First-principles data

Q: What does r2SCAN on HSE06 geometries give for a sodium substitutional on aluminum (Na_Al) in AlN (charge state -1, total spin 1/2, point group approx. Cs)?
A: The sum of Al atomic spin populations is -0.01 electrons, the sum of N atomic spin populations is 0.98 electrons and the sum of Na atomic spin populations is 0.03 electrons.